DFT results

1. HfNbO₄ [Pmmn, no. 59]: r2SCAN cell volume per atom 10.8 Å³/atom